## monoclinic ordered TiSi0.5Ge0.5 [#10]
DFT (PBEsol) results
E_form: -0.6 eV/atom

## trigonal Ge2Ga2O5 [#164]
DFT-LDA results
remark: doubtful: it includes the strain energy of another functional's geometry
E_form: -1.4 eV/atom

## orthorhombic ZrTi2CoSi4 [#25]
PET-OMat-S (machine-learned potential) results
E_form: -0.5 eV/atom

## monoclinic TiSiSe4 [#3]
DFT (PBE) results
E_form: -0.5 eV/atom

## tetragonal Mn2HgTe3 [#119]
PET-OMat-S (machine-learned potential) results
remark: not the ground state
E_form: -0.1 eV/atom

## tetragonal Ir2NiSi6 [#139]
DFT (PBEsol) results
E_form: -0.5 eV/atom

## cubic AgCu2Sb [#216]
PET-OMat-S (machine-learned potential) results
E_form: 0.2 eV/atom

## tetragonal CaPbZrTiO6 [#99]
r2SCAN meta-GGA results
remark: doubtful: it includes the strain energy of another functional's geometry
E_form: -3.1 eV/atom

## tetragonal Cd2HfSnO6 [#83]
DFT (PBE) results
remark: doubtful: it includes the strain energy of another functional's geometry
E_form: -1.9 eV/atom

## monoclinic TaNb2P3 [#8]
r2SCAN meta-GGA results
E_form: -1.1 eV/atom

## monoclinic VPt3Se8 [#10]
DFT-LDA results
remark: doubtful: it includes the strain energy of another functional's geometry
E_form: -0.4 eV/atom

## B20 CoSi
DFT (PBE) results
E_form: -0.6 eV/atom
lab value: formation enthalpy = -100 kJ/mol (298 K)